| formula | space group | functional | mean distance d_avg of the 4 nearest atoms from the Cu site [Å] |
|---|---|---|---|
| monoclinic KRbCu2ZrTe4 | P2 | HSE06 hybrid DFT | 2.684 |